Calculated properties

When hexagonal Al1 Cu1 Sc1 in No. 189 is calculated with PBEsol, Reuss's bound at 300 K, the B_R (300 K, PBEsol) is 99 GPa.